Simulation summary

At the PBEsol on HSE06 bands with spin–orbit coupling level, aluminum monoxycarbide [I-42d] shows a spherically averaged electron mobility μn (300 K) of 377.2 cm2/V·s, a μn (⊥ c, T = 300 K) of 386.6 cm2/V·s, a c-axis electron mobility μn (300 K) of 358.3 cm2/V·s, a directionally averaged hole mobility at 300 K of 25.57 cm2/V·s, a basal-plane μp at 300 K of 21.81 cm2/V·s and a mobility of holes in the c direction at 300 K of 33.09 cm2/V·s.